Computed values

Within r2SCAN+rVV10//rev-vdW-DF2, Ru(acac)2 → Ru(acac) + acac (all species adsorbed on Ru(101̄1)) (acac: acetylacetonate) (remark: the same calculation in rev-vdW-DF2 missed its lab check; no saddle, and the path may rise further) is found to have a ΔE_max of the proposed path vs. adsorbed reactant of 1.26 eV.

Within r2SCAN + T-matrix and Boltzmann transport, a substitutional C impurity at the O site (CO) in magnesium oxide (neutral defect with 2 unpaired electrons, concentration 1 × 10²⁰ cm⁻³) (remark: this method missed its lab check; leaves out scattering by the defect's spin or reorientation; the change in the bonds probably reaches beyond the atoms calculated) is found to have a lattice thermal conductivity at room temperature with defect scattering from the mass difference only of 53.5 W m⁻¹ K⁻¹ and a κ_lat at room temperature with the defect modeled as a pure force-constant perturbation of 44.9 W m⁻¹ K⁻¹.